Calculated properties

formula  space group  functional  volume [Å³ per atom]
tetragonal NaTlZn2F6  P4/mmm, No. 123  r²SCAN+rVV10  13.1
trigonal NaTa2BS2  P-3m1, No. 164  r²SCAN  15.9